Calculated properties

AlH(CH<sub>3</sub>)<sub>2</sub> on Al-terminated RuAl(100) was studied in optB88-vdW//rev-vdW-DF2 (remark: the same calculation in rev-vdW-DF2 missed its lab check), where its surface binding energy of the adsorbate, E<sub>b</sub> (negative if bound) equals -1.97 eV and its formation energy referenced to solid Al and gas-phase CH<sub>4</sub> and H<sub>2</sub> equals -0.36 eV.
Ti-doped polar orthorhombic ZrO<sub>2</sub> (Pca2₁) with Ti on 6.25% of cation sites ((001)-oriented film at -2% epitaxial strain, biaxial, one Zr<sub>30</sub>Ti<sub>2</sub>O<sub>64</sub> special quasirandom structure, uniform switching through the Pbcm phase, oxygen ions passing through the cation planes) was studied in r2SCAN meta-GGA (remark: the same calculation in r2SCAN+rVV10 missed its lab check; real films switch at far lower fields), where its E<sub>c</sub>,int from the path's maximum slope, forward direction equals 13.5 MV/cm and its ideal coercive field from the steepest point of the switching energy profile, backward equals 13.5 MV/cm.
Within scalar-relativistic PBE0, an isolated pair of neutral Sr and Pb atoms (lowest electronic state found, relative to the separate atoms) (remark: not checked against measurements) is found to have a pair interaction energy at an interatomic distance of 0.8 Å of 719.6 eV, a pair interaction energy at an interatomic distance of 0.9 Å of 445.9 eV and a pair interaction energy at an interatomic distance of 1 Å of 284.4 eV.
Within PBE0-D3(BJ) on r2SCAN+rVV10 geometries, the reaction Si-O + H2 → Si-H + H-O of one molecule with one Si-O bond in porous organosilicate glass (SiCOH) with two methyl groups to three Si (modelled as Si27C18O45H54) (at one 1.62 Å bond picked for a low transition state, with the attacked Si bonded to 3 O and 1 C, and the leaving O to 2 Si at an angle of 136° to the bond) (remark: the same calculation in r2SCAN+rVV10 missed its lab check on reaction energies; the glass is a bond-switching model) is found to have a ΔE<sub>rxn</sub> (vs. free molecule + empty glass, negative = favourable) of 1.16 eV.
gaseous Ru(CO)3(tBu-dad) (name: tricarbonyl(1,4-di-tert-butyl-1,4-diazabutadiene)ruthenium) was studied in ωB97M-V//ωB97X-D3(BJ) (remark: not checked against measurements), where its vertical ionization potential equals 6.19 eV, its adiabatic IE equals 5.85 eV, its EA_v equals 0.70 eV, its adiabatic electron affinity (AEA) equals 1.24 eV and its vertical detachment energy (VDE) of the anion equals 1.59 eV.
Within RPBE on r2SCAN geometries, one impact of a neutral 8 eV He atom on bare W(100) (incident along the normal, on a line that passes 0.70 Å from W at the top and 1.64 Å from W 1.5 Å below the top, slab at 0 K, at the moment of the greatest force on the projectile) (remark: not checked against measurements; one trajectory, not a mean) is found to have a system potential energy measured from that of the unperturbed target and the free projectile of 6.29 eV.
OH⁻-mediated Si–N bond scission in aqueous solution at a SiF-NH vertex of the Si<sub>4</sub>(NH)<sub>6</sub> cage (silicon nitride cluster model, H on the other vertices) (with 3 extra explicit water molecules and 1 M etchant, via an associative route) was studied in ωB97M-V/SMD//B3LYP-D4 (remark: this method missed its lab check; ωB97M-V's Si-N barriers are far below those from measured etch rates), where its gas-phase electronic component of the free-energy barrier at 25 °C equals -77.6 kJ/mol, its continuum solvation contribution to the Gibbs energy of activation at 25 °C equals 53.4 kJ/mol, its zero-point component ΔE<sub>ZPE</sub> of the Gibbs activation energy at 25 °C equals 15.4 kJ/mol, its thermal enthalpy correction to ΔG‡ (excluding ZPE) at 25 °C equals -3.9 kJ/mol and its activation entropy term −TΔS‡ at 25 °C equals 63.7 kJ/mol.
Within r2SCAN meta-GGA, an In atom (neighbours O at 2.11, 2.19, 2.19, 2.25, 2.30 and 2.44 Å; nearest metal In at 3.38 Å; 4.67 Å from the defect) at an O vacancy (charge +1; the missing O was bonded to 3 In; nearest metals In at 2.0 Å, In at 2.0 Å, In at 2.3 Å, Zn at 3.4 Å and Zn at 3.5 Å) in amorphous In-Zn-O with In:Zn = 5:1 (remark: a learned potential made the glass; it may ionize in a larger cell; this form is never the stable one in HSE06) is found to have a l = 0 component of the spin population in the atom's PAW augmentation sphere of 0.004 electrons, a n<sub>p</sub>↑ − n<sub>p</sub>↓ within the atomic PAW sphere of 0.001 electrons and an atomic d spin population ρ<sub>d</sub> within the PAW radius of 0.000 electrons.
iridium monosilicide (#62) was studied in r2SCAN meta-GGA, where its bulk DOS at the Fermi level equals 0.323 states/(eV atom).
Within r2SCAN+rVV10, monoclinic (P21/c) HfO2 with Y on 12.5% of the cation sites, Ce on 6.25% of the cation sites and compensating vacancies on 3.12% of the O sites (stress-free, one quasi-random Hf26Y4Ce2O62 cell) is found to have an effective number of nearest neighbors of O of 3.3 and a mean O bond length of 2.142 Å.
Within r2SCAN meta-GGA, an O vacancy with added 2 H near the interface of amorphous HfO2 on amorphous In3GaZn2O8 (6.4 Å into the amorphous In3GaZn2O8 from interface 1) (remark: one site in one model; a lower structure may be missing; not checked against measurements) is found to have a binding energy of 2 H relative to free atoms (positive = bound), in charge state +2 before and after of 4.77 eV.
An antimony substitutional on gallium (Sb<sub>Ga</sub>) in ordered Ga<sub>0.125</sub>Al<sub>0.875</sub>N (#8) (ordered phase of the alloy) was studied in G0W0 from r2SCAN + r2SCAN relaxation energies (remark: the host's gap may be too narrow; not converged with the cell's size; not checked against measurements), where its (0/1−) thermodynamic transition level above the valence band edge equals 5.04 eV.
the reaction MoOCl4(g) + 5 BH3(g) → Mo(s) + 4 BH2Cl(g) + BH2OH(g) + 2 H2(g) was studied in CCSD(T) with measured sublimation enthalpies, where its enthalpy change of the reaction at 298 K equals -5.79 eV.
ZrO<sub>2</sub> with the monoclinic P21/c structure and 6.25% cationic substitution by Ce (ε<sub>xx</sub> = ε<sub>yy</sub> = +3% referred to the polar phase's (001) plane, this phase's own lowest-energy orientation, one SQS realization, Zr<sub>30</sub>Ce<sub>2</sub>O<sub>64</sub>) was studied in r2SCAN+rVV10, where its Born effective charge Z* of Ce (average) equals 5.49 e, its Born effective charge Z* of Zr (average) equals 5.32 e and its Born effective charge Z* of O (average) equals -2.66 e.
a pair of neutral Mn and Ge atoms in vacuum (lowest state found, positive when the dipole vector (− to +) points toward Ge) was studied in scalar-relativistic r2SCAN, where its μ(R = 1.2 Å) equals 0.77 D, its μ(R = 1.3 Å) equals 0.34 D, its μ(R = 1.4 Å) equals -0.27 D, its μ(R = 1.5 Å) equals -1.14 D, its μ(R = 1.6 Å) equals -1.53 D and its μ(R = 1.8 Å) equals -2.06 D.
chlorine substituting for oxygen in amorphous indium gallium zinc oxide (In:Ga:Zn = 5:1:6) (charge +1, as a chloride ion, with Cl bonded to Ga at 2.28 Å, In at 2.59 Å, In at 2.69 Å) was studied in r2SCAN meta-GGA (remark: a learned potential made the glass), where its largest harmonic vibrational wavenumber with only the defect atoms free to move equals 281 cm-1 and its Bader partial charge on that chlorine equals -0.63 e.
Within r2SCAN ΔSCF, an O atom (of a hydroxyl; neighbours Ga at 1.84 Å (which has 4 O), Zn at 2.00 Å (4 O); H at 0.982 Å; 0.98 Å from the defect) at interstitial H (charge +1; as a hydroxyl; nearest metals Ga at 2.3 Å, Zn at 2.6 Å, Zn at 2.8 Å, Ga at 3.3 Å and In at 3.5 Å) in low-density amorphous InGaZnO<sub>4</sub> (5.24 g/cm³) (remark: a learned potential made the glass; without the cell's charged background, about 0.2 eV higher per unit of positive charge) is found to have an O 1s binding energy relative to the average for oxygen in the defect-free film of 1.85 eV.
Within r2SCAN+rVV10//rev-vdW-DF2, Ti(CH3NCH2)(N(CH3)2)2Cp adsorbed on Si-terminated C54-TiSi2(111) (remark: the same calculation in rev-vdW-DF2 missed its lab check) is found to have a formation energy relative to Ti(s), CH<sub>4</sub>(g), NH<sub>3</sub>(g) and H<sub>2</sub>(g) of 9.80 eV.
solid Sn(C10H18P2) (C10H18P2 has SMILES CC(C)(C)C1=PC(C(C)(C)C)=P1) (molecular crystal, space group C2/c, Z = 2 in the primitive cell) was studied in r2SCAN+rVV10//rev-vdW-DF2 (remark: the same calculation in rev-vdW-DF2 missed its lab check on differences between like compounds), where its static-lattice sublimation energy equals 107.4 kJ/mol and its heat of sublimation at 298 K equals 104.3 kJ/mol.
Within r2SCAN-D4//ωB97X-D3(BJ), gaseous Hf(MeCp)2 (name: bis(methylcyclopentadienyl)hafnium) (remark: not checked against measurements; a ground state's spin is unsure) is found to have a vertical ionization potential of 5.41 eV, an adiabatic IE of 5.21 eV and an EA_v of 0.30 eV.
Within r2SCAN meta-GGA, a calcium substitutional on tungsten (Ca<sub>W</sub>) in tungstic oxide (#14) (remark: this charge state isn't settled) is found to have a shortest Ca–O bond length, q = -2 of 2.17 Å, a distance of the Ca atom from the lattice site, charge -2 of 0.20 Å, a shortest Ca–O bond length, q = -4 of 2.18 Å and a distance of the Ca atom from the lattice site, charge -4 of 0.11 Å.
Within CCSD(T)//ωB97X-D3(BJ), the gas-phase dissociation GeMe2(OH)2 → GeMe2(OH) + OH (remark: not checked against measurements) is found to have a bond dissociation energy at 0 K of 4.71 eV.
the gas-phase protolysis CoCp2 + HCOOH → Co(HCOO)Cp + CpH was studied in PW6B95-D3(BJ)//ωB97X-D3(BJ) (remark: the same calculation in ωB97M-V missed its lab check on activation energies; part of the path wasn't followed, so the barrier may be higher), where its enthalpy of activation at 298 K relative to the separated reactants on the quartet path equals 60.6 kJ/mol.
Within PBE0-D3(BJ)//ωB97X-D3(BJ), the gas-phase dissociative ionization e⁻ + SeHMe → SeH + CH3⁺ + 2 e⁻ (remark: not checked against measurements) is found to have a thermochemical threshold at 0 K of 12.64 eV.